Calculated properties

Within HSE06, NaLiTeO<sub>4</sub> in I-4 is found to have a calculated min. direct gap of 5.037 eV.
Within DD-RSH-CAM, MgY<sub>2</sub>O<sub>4</sub> in Imma is found to have a calculated min. direct gap of 6.685 eV.